| Formula | Symmetry | System | Method | Substitutional energy [eV] |
|---|---|---|---|---|
| Au2CuSn | R3m | Pt substituting for Au (10-fold site), 1 in 16 | PET-MAD-S 1.6 (machine-learned potential) | -0.58 |